With rev-vdW-DF2, we obtain for HCl on Co/Si-terminated CoSi(100) in the presence of preadsorbed hydrogen (15.4 × 10¹⁴ atoms/cm²) (cell cross-section 1.17 nm^2) (remark: this method missed its lab check on clean surfaces; it binds differently on the clean surface) a ΔE$_{ads}$ relative to the clean surface (positive = weaker adsorption) of 0.16 eV.